Computed values

With r2SCAN, we obtain for Y<sub>2</sub>NiRh<sub>3</sub>Ge<sub>4</sub> (P-4m2, No. 115) a magnetisation of 0.065 T and a spin polarisation at Fermi level of -10 %.

Calculations on Na<sub>3</sub>Ag<sub>3</sub>CuF<sub>8</sub> (C2/m, No. 12) with r2SCAN yield a magnetisation of 0.055 T.

With r²SCAN+rVV10, we obtain for CsReBr<sub>6</sub> (C2/c, No. 15) a magnetisation of 0.094 T and a spin polarisation at Fermi level of 100 %.

Calculations on V<sub>2</sub>MnCo (P4/mmm, No. 123) with r2SCAN yield a magnetisation of 0.47 T and a spin polarisation at Fermi level of 50 %.